formula	symmetry	case	functional	remark	result
Ba4Au5Ge3	#8	neutral antisite Au on the Ge sublattice (next to 2 Au and 1 Ge), pure-element reservoirs, 36-atom supercell	DFT-r2SCAN	-	E_form 0.07 eV
In5GaSb6	#25	Cd atom occupying an In lattice site (site 1 of 3), 1 of 20 replaced	DFT-r2SCAN	-	cell parameter a 4.565 Å; b 13.78 Å; c lattice constant 6.483 Å; average bond length at the dopant site (4 nearest neighbors) 2.802 Å; change in average atomic volume -0.464 %
Mn3Ni	P63/mmc	-	DFT-PBEsol	-	ΔEf -0.10 eV/atom
SrMgPd4Sn2	#166	(11-20) face, 9.0 Å thick film	HSE12s	-	computed bandgap 0.00 eV
IrB3	#194	neutral B vacancy (4-fold site), 32-atom simulation cell, Ir-rich chemical potentials	r²SCAN+D3(BJ)+SOC	-	E_form 0.45 eV
ScPd5Ge2	#71	-	DFT-r2SCAN	-	volume 16.5 Å3/atom
Sc8P3S4O	#166	As atom occupying a P lattice site, 1 of 6 replaced	DFT-HSE06	-	near-Fermi-level density of states (DOS, window half-width ≈ 0.4 eV) 0.322 states/eV per atom
ScTi2Ga4	#139	(101) face, 16.6 Å thick film	DFT (LDA)	-	near-Fermi-level density of states (DOS, window half-width ≈ 0.2 eV) 0.915 states/eV per atom
Ba2CoZnN	#123	Ga atom occupying a Co lattice site, 1 of 6 replaced	DFT-PBEsol	-	near-Fermi-level density of states (DOS, window half-width ≈ 0.4 eV) 0.621 states/eV per atom
ScFeSi	#129	-	DFT-PBEsol	without LO-TO splitting	maximum zone-center phonon frequency (no LO-TO splitting) 411 cm⁻¹
Ba2NiB2O6	C2/m	(100) surface, 12.3 Å film	DFT-PBEsol	-	electron affinity 2.89 eV
WCo4Al	#164	-	WC	-	net spin moment 0.71 μB/atom
ScNiLiAl	#44	-	DFT-HSE06	-	computed bandgap 0.00 eV
Sc4AgZn	P4/mmm	(101) surface, 9.4 Å film	DFT-HSE06	doubtful: it includes the strain energy of another functional's geometry	specific surface energy 1.48 J m⁻²
LaAuGaAl2	#44	(100) face, 4.3 Å thick film	DFT-HSE06	-	workfunction 4.18 eV
YCuSTe	#14	-	DFT-PBEsol	-	bulk modulus B 74 GPa
CuPS3	#136	Pt atom occupying a Cu lattice site, 25% Pt doping	DFT-HSE06	-	M_tot per cell 1 Bohr magnetons; largest on-site spin moment 0.409 Bohr magnetons
ordered SnS1.5Te0.5	#156	neutral S vacancy (site 4 of 6), simulation box of 48 atoms	DFT-r2SCAN	-	near-Fermi-level density of states (DOS, window half-width ≈ 0.4 eV) 0.201 states/eV per atom
Pd8SbSe2	#12	(100) face, 13.9 Å thick film	DFT-HSE06	-	near-Fermi-level density of states (DOS, window half-width ≈ 0.2 eV) 0.321 states/eV per atom
W2RhAl5	P4/mmm	neutral Al-on-Rh antisite, 32-atom cell, from the pure elements	SCAN	doubtful: it includes the strain energy of another functional's geometry	E_form -0.63 eV
Sr2RuAlO6	#225	La atom occupying a Sr lattice site, 1 of 8 replaced	SCAN+rVV10	not the ground state	M_tot per cell 11 Bohr magnetons; largest on-site spin moment 1.778 Bohr magnetons
Y2Cu2Te	#187	Fe atom occupying a Cu lattice site (site 2 of 2), 1 of 12 replaced	DFT-r2SCAN	-	cell parameter a 4.120 Å; c lattice constant 7.900 Å; average bond length at the dopant site (3 nearest neighbors) 2.362 Å; change in average atomic volume 0.253 %
Ag5Cu3	#107	(100) face, 7.9 Å thick film	DFT-PBEsol	-	specific surface energy 1.27 J m⁻²
Hf2ZrCoCu2Al3	#38	(110) face, 5.6 Å thick film	DFT-PBEsol	-	near-Fermi-level density of states (DOS, window half-width ≈ 0.2 eV) 0.836 states/eV per atom
RuCo2PtAl4	C2/m	Zn substituting for Co, 1 in 8	PET-OMat-S (machine-learned potential)	-	substitutional energy 1.35 eV
YScCu2Ga2	#164	Ti atom occupying a Sc lattice site, 1 of 6 replaced	optPBE-vdW	-	near-Fermi-level density of states (DOS, window half-width ≈ 0.4 eV) 0.606 states/eV per atom
Cs2AgIrCl6	#225	(110) face, 14.2 Å thick film	optB88-vdW	doubtful: it includes the strain energy of another functional's geometry	specific surface energy 0.42 J m⁻²
V2Ir9Zn	#123	-	DFT-PBEsol	-	near-Fermi-level density of states (DOS, window half-width ≈ 0.4 eV) 0.775 states/eV per atom
BaIrRhCu	#160	-	DFT-PBEsol	-	near-Fermi-level density of states (DOS, window half-width ≈ 0.2 eV) 0.936 states/eV per atom; mean Fermi speed 2.553 10⁵ m/s; degree of spin polarisation around EF -25.71 %; Voigt–Reuss–Hill shear modulus 34.72 GPa; Young's modulus (Voigt–Reuss–Hill average) 92.28 GPa; single-crystal elastic constant C11 242.5 GPa
SrCaNF	#160	(11-20) face, 10.8 Å thick film	optB86b-vdW	-	computed direct band gap 0.849 eV
NpSe3	#11	2D form, 2-layer stack	HSEsol	-	largest on-site spin moment 3.096 Bohr magnetons
TiAl3N4	#139	Pb atom occupying a Ti lattice site, 20% Pb doping	PBEsol+DMFT	-	largest persistent d-electron local moment in the paramagnet 0.386 Bohr magnetons; maximum equal-time d-shell moment 1.406 Bohr magnetons